Calculated properties

[r²SCAN+rVV10] cubic ordered Hf0.5Zr0.5V2 (space group F-43m): density of states N(E) averaged over approximately EF ± 0.4 eV = 2.017 states/eV per atom